Calculated properties

With r2SCAN, we obtain for strontium osmium boride (SrOsB₄) in No. 65 (remark: the magnetic order is undecided) a total magnetic moment per atom of 0.0 μ_B/atom.